Relaxed structures from a DFT study of these cases:
- atomic S on the W(110) surface; 1.8 S atoms/nm²
- subsurface interstitial S under the W(110) surface; 1.8 S atoms/nm²
- inward diffusion of S at the W(110) surface; 1.8 S atoms/nm²
- the transition state for diffusion of S into the W(110) surface; 1.8 S atoms/nm²

They can include metastable forms, forms that only their symmetry keeps from distorting, and reference structures, such as a clean host or a free molecule. Many lattices were held, and may come from another functional. Learned potentials proposed many of the starting structures, and made any amorphous part.

A slab (1 S and 48 W atoms), relaxed in rev-vdW-DF2 with the first 16 atoms held:
49
Lattice="7.7703 0 0 -2.5901 7.3259 0 0 0 24.7" pbc="T T F"
W 0 0 5.5
W 2.59 0.916 5.5
W 5.18 1.831 5.5
W 0 2.747 5.5
W 2.59 3.663 5.5
W 5.18 4.579 5.5
W 0 5.494 5.5
W 2.59 6.41 5.5
W 3.885 0 7.743
W 6.475 0.916 7.743
W 1.295 1.831 7.743
W 3.885 2.747 7.743
W -1.295 3.663 7.743
W 1.295 4.579 7.743
W 3.885 5.494 7.743
W -1.295 6.41 7.743
W 0 0 9.986
W 2.589 0.916 9.994
W 5.179 1.832 9.986
W 0 2.746 9.994
W 2.59 3.663 9.987
W 5.18 4.579 9.994
W 0.001 5.494 9.986
W 2.591 6.41 9.994
W 3.885 -0.001 12.218
W 6.477 0.914 12.233
W 1.294 1.83 12.233
W 3.884 2.747 12.231
W -1.295 3.662 12.218
W 1.295 4.578 12.231
W 3.885 5.495 12.233
W -1.297 6.411 12.233
W 5.2 1.816 14.444
W -0.021 5.508 14.444
W 2.595 0.928 14.494
W 0.01 2.756 14.494
W 2.59 3.662 14.481
W 5.169 4.568 14.494
W 2.584 6.396 14.494
W 5.18 7.325 14.496
W 6.476 0.913 16.633
W 6.475 3.662 16.639
W -1.297 6.41 16.633
W 1.295 7.325 16.639
W 1.295 1.83 16.71
W 3.955 2.696 16.656
W 1.224 4.627 16.656
W 3.884 5.493 16.711
S 2.597 3.672 18.379

A slab (1 S and 48 W atoms), relaxed in rev-vdW-DF2 with the first 16 atoms held:
49
Lattice="7.7703 0 0 -2.5901 7.3259 0 0 0 24.7" pbc="T T F"
W 0 0 5.5
W 2.59 0.916 5.5
W 5.18 1.831 5.5
W 0 2.747 5.5
W 2.59 3.663 5.5
W 5.18 4.579 5.5
W 0 5.494 5.5
W 2.59 6.41 5.5
W 3.885 0 7.743
W 6.475 0.916 7.743
W 1.295 1.831 7.743
W 3.885 2.747 7.743
W -1.295 3.663 7.743
W 1.295 4.579 7.743
W 3.885 5.494 7.743
W -1.295 6.41 7.743
W 0 0 9.983
W 2.588 0.915 9.989
W 5.181 1.832 9.993
W 0 2.745 9.989
W 2.591 3.665 9.987
W 5.178 4.58 9.995
W 0 5.495 9.993
W 2.593 6.408 9.995
W 6.476 0.921 12.23
W 1.293 1.828 12.221
W 3.881 2.738 12.222
W 6.466 3.67 12.231
W 1.288 4.572 12.222
W 3.888 5.498 12.227
W -1.291 6.412 12.23
W 1.304 7.32 12.231
W 5.193 1.825 14.443
W 2.604 3.683 14.441
W -0.011 5.504 14.443
W 2.592 0.909 14.489
W -0.007 2.747 14.488
W 5.182 4.568 14.494
W 2.58 6.409 14.494
W 5.164 7.303 14.482
W 1.313 1.857 16.648
W 3.892 2.779 16.643
W 6.458 3.632 16.649
W 1.323 4.596 16.643
W 1.272 7.299 16.65
W 6.49 0.89 16.664
W -1.324 6.415 16.664
S 4.448 6.29 18.062
W 3.093 4.375 18.35

A slab (1 S and 48 W atoms), relaxed in rev-vdW-DF2 with the first 16 atoms held:
49
Lattice="7.7703 0 0 -2.5901 7.3259 0 0 0 24.7" pbc="T T F"
W 0 0 5.5
W 2.59 0.916 5.5
W 5.18 1.831 5.5
W 0 2.747 5.5
W 2.59 3.663 5.5
W 5.18 4.579 5.5
W 0 5.494 5.5
W 2.59 6.41 5.5
W 3.885 0 7.743
W 6.475 0.916 7.743
W 1.295 1.831 7.743
W 3.885 2.747 7.743
W -1.295 3.663 7.743
W 1.295 4.579 7.743
W 3.885 5.494 7.743
W -1.295 6.41 7.743
W 0.047 2.714 9.942
W 2.544 6.443 9.942
W 7.765 0.003 10.006
W 2.59 0.916 10.007
W 5.186 1.828 10.006
W 2.585 3.667 10.006
W 5.18 4.579 9.995
W 0.005 5.49 10.006
W 3.819 0.046 12.297
W 6.475 0.916 12.307
W 1.361 1.785 12.297
W 3.848 2.695 12.314
W -0.87 3.363 12.255
W 1.296 4.579 12.307
W 3.462 5.794 12.255
W -1.259 6.461 12.314
S 5.18 4.578 12.391
W 7.766 0.011 14.619
W 2.59 0.915 14.623
W 5.184 1.82 14.619
W 2.578 3.663 14.619
W 0.012 5.494 14.619
W 0.032 2.724 14.664
W 5.18 4.578 14.713
W 2.558 6.432 14.664
W 3.878 0.005 16.808
W 6.477 0.914 16.794
W 1.306 1.823 16.808
W 3.883 2.74 16.791
W -1.286 3.657 16.822
W 1.297 4.577 16.794
W 3.881 5.497 16.822
W -1.289 6.413 16.79

A slab (1 S and 48 W atoms), relaxed in rev-vdW-DF2 with the first 16 atoms held:
49
Lattice="7.7703 0 0 -2.5901 7.3259 0 0 0 24.7" pbc="T T F"
W 0 0 5.5
W 2.59 0.916 5.5
W 5.18 1.831 5.5
W 0 2.747 5.5
W 2.59 3.663 5.5
W 5.18 4.579 5.5
W 0 5.494 5.5
W 2.59 6.41 5.5
W 3.885 0 7.743
W 6.475 0.916 7.743
W 1.295 1.831 7.743
W 3.885 2.747 7.743
W -1.295 3.663 7.743
W 1.295 4.579 7.743
W 3.885 5.494 7.743
W -1.295 6.41 7.743
W 2.591 0.916 9.989
W 5.181 1.833 9.98
W -0.003 2.748 9.994
W 2.588 3.665 9.992
W 5.182 4.576 9.994
W -0.001 5.493 9.988
W 2.59 6.411 9.989
W -2.588 7.325 9.992
W 3.888 0.004 12.22
W 6.477 0.908 12.223
W 1.282 1.84 12.233
W 3.878 2.746 12.223
W 6.474 3.661 12.243
W 1.3 4.582 12.223
W 3.898 5.485 12.233
W -1.294 6.416 12.223
W 5.163 1.807 14.439
W 0.014 5.514 14.438
W 7.752 0.017 14.454
W 2.567 0.921 14.484
W -0.001 2.774 14.523
W 2.612 3.651 14.454
W 5.206 4.587 14.523
W 2.603 6.39 14.484
W 6.45 0.866 16.591
W 3.847 2.707 16.591
W 1.307 1.835 16.682
W 1.309 4.599 16.654
W 3.885 5.507 16.682
W -1.281 6.431 16.654
W 1.281 7.306 16.684
S 6.231 3.319 16.79
W -0.518 4.761 18.295

A slab (1 S and 48 W atoms), relaxed in rev-vdW-DF2 with the first 16 atoms held:
49
Lattice="7.7703 0 0 -2.5901 7.3259 0 0 0 24.7" pbc="T T F"
W 0 0 5.5
W 2.59 0.916 5.5
W 5.18 1.831 5.5
W 0 2.747 5.5
W 2.59 3.663 5.5
W 5.18 4.579 5.5
W 0 5.494 5.5
W 2.59 6.41 5.5
W 3.885 0 7.743
W 6.475 0.916 7.743
W 1.295 1.831 7.743
W 3.885 2.747 7.743
W -1.295 3.663 7.743
W 1.295 4.579 7.743
W 3.885 5.494 7.743
W -1.295 6.41 7.743
W 0.001 0.002 9.986
W 2.589 0.915 9.992
W 5.179 1.833 9.987
W 0 2.746 9.992
W 2.591 3.664 9.988
W 5.18 4.58 9.993
W 0.001 5.494 9.987
W 2.591 6.41 9.993
W 3.886 0.002 12.221
W 6.477 0.917 12.232
W 1.296 1.832 12.232
W 3.884 2.748 12.232
W -1.293 3.664 12.221
W 1.296 4.578 12.232
W 3.886 5.496 12.232
W -1.295 6.412 12.232
W 0.001 0.001 14.488
W 2.597 0.925 14.494
W 5.192 1.819 14.45
W 0.006 2.756 14.494
W 2.593 3.667 14.491
W 5.173 4.567 14.489
W -0.016 5.501 14.45
W 2.582 6.4 14.489
W 3.889 0 16.639
W 6.464 0.918 16.635
W -1.296 3.666 16.639
W -1.289 6.4 16.635
W 1.268 1.793 16.677
W 3.921 2.695 16.676
W 1.234 4.595 16.676
W 3.901 5.517 16.704
S 2.843 4.019 18.399

A slab (1 S and 48 W atoms), relaxed in rev-vdW-DF2 with the first 16 atoms held:
49
Lattice="7.7703 0 0 -2.5901 7.3259 0 0 0 24.7" pbc="T T F"
W 0 0 5.5
W 2.59 0.916 5.5
W 5.18 1.831 5.5
W 0 2.747 5.5
W 2.59 3.663 5.5
W 5.18 4.579 5.5
W 0 5.494 5.5
W 2.59 6.41 5.5
W 3.885 0 7.743
W 6.475 0.916 7.743
W 1.295 1.831 7.743
W 3.885 2.747 7.743
W -1.295 3.663 7.743
W 1.295 4.579 7.743
W 3.885 5.494 7.743
W -1.295 6.41 7.743
W -0.001 0.002 9.993
W 2.592 0.913 9.994
W 5.179 1.83 9.989
W 0 2.748 9.99
W 2.592 3.662 9.992
W 5.181 4.579 9.99
W 0.001 5.495 9.98
W 2.587 6.411 9.993
W 6.48 0.918 12.223
W 1.307 1.822 12.232
W 3.886 2.752 12.224
W -1.292 3.667 12.221
W 1.298 4.572 12.224
W 3.873 5.502 12.232
W -1.302 6.41 12.224
W 1.295 7.325 12.242
W 5.197 1.853 14.438
W -0.018 5.467 14.438
W 2.617 0.923 14.525
W 0.015 2.727 14.485
W 2.574 3.68 14.455
W 5.157 4.585 14.486
W 2.589 6.438 14.525
W -2.568 7.315 14.454
W 1.271 4.531 16.591
W -1.338 6.369 16.591
W 6.494 0.939 16.656
W 1.297 1.847 16.687
W 3.904 2.767 16.656
W 6.464 3.646 16.688
W 3.897 5.498 16.687
S 1.046 6.995 16.736
W 4.65 1.067 18.281

A slab (1 S and 48 W atoms), relaxed in rev-vdW-DF2 with the first 16 atoms held:
49
Lattice="7.7703 0 0 -2.5901 7.3259 0 0 0 24.7" pbc="T T F"
W 0 0 5.5
W 2.59 0.916 5.5
W 5.18 1.831 5.5
W 0 2.747 5.5
W 2.59 3.663 5.5
W 5.18 4.579 5.5
W 0 5.494 5.5
W 2.59 6.41 5.5
W 3.885 0 7.743
W 6.475 0.916 7.743
W 1.295 1.831 7.743
W 3.885 2.747 7.743
W -1.295 3.663 7.743
W 1.295 4.579 7.743
W 3.885 5.494 7.743
W -1.295 6.41 7.743
W 0.008 0.002 9.977
W 2.599 0.909 9.995
W 5.178 1.833 9.989
W -0.004 2.75 9.989
W 2.591 3.655 9.976
W 5.171 4.585 10.001
W -0.002 5.496 9.989
W 2.589 6.411 9.999
W 6.497 0.921 12.205
W 1.292 1.834 12.206
W 3.881 2.743 12.235
W 6.472 3.665 12.216
W 1.298 4.556 12.205
W 3.877 5.5 12.207
W -1.293 6.415 12.235
W 1.309 7.316 12.261
W 0.006 2.743 14.448
W 5.167 4.588 14.419
W 7.749 0.025 14.466
W 2.516 0.968 14.508
W 5.191 1.838 14.488
W 2.559 3.675 14.466
W -0.003 5.482 14.488
S 2.136 6.731 14.575
W 3.724 5.608 16.501
W 6.445 3.684 16.64
W 3.786 0.07 16.662
W 6.491 0.99 16.666
W 1.248 1.865 16.689
W 3.847 2.829 16.724
W 1.231 4.539 16.666
W -1.385 6.419 16.724
W 4.986 4.716 18.374

A slab (1 S and 48 W atoms), relaxed in rev-vdW-DF2 with the first 16 atoms held:
49
Lattice="7.7703 0 0 -2.5901 7.3259 0 0 0 24.7" pbc="T T F"
W 0 0 5.5
W 2.59 0.916 5.5
W 5.18 1.831 5.5
W 0 2.747 5.5
W 2.59 3.663 5.5
W 5.18 4.579 5.5
W 0 5.494 5.5
W 2.59 6.41 5.5
W 3.885 0 7.743
W 6.475 0.916 7.743
W 1.295 1.831 7.743
W 3.885 2.747 7.743
W -1.295 3.663 7.743
W 1.295 4.579 7.743
W 3.885 5.494 7.743
W -1.295 6.41 7.743
W 7.763 0.001 9.991
W 2.586 0.922 9.987
W 5.176 1.829 10.003
W 0 2.745 9.986
W 2.586 3.662 9.987
W 5.175 4.58 9.984
W 0 5.498 9.988
W 2.592 6.411 9.986
W 1.295 1.82 12.242
W 3.885 2.743 12.23
W -1.266 3.7 12.189
W 1.298 4.576 12.207
W 3.887 5.498 12.238
W -1.299 6.413 12.214
W 1.273 7.285 12.225
W 6.469 0.913 12.254
S 5.371 2.165 14.088
W 2.533 3.699 14.437
W 2.606 0.908 14.461
W -0.018 2.753 14.513
W 5.213 4.58 14.482
W 0.001 5.502 14.469
W 2.608 6.411 14.479
W -2.547 7.31 14.539
W 4.131 2.62 16.405
W 1.378 7.257 16.615
W 6.627 0.844 16.685
W 1.426 1.809 16.73
W -1.148 3.649 16.748
W 1.358 4.55 16.686
W 3.964 5.408 16.727
W -1.222 6.352 16.682
W 2.89 3.425 18.338
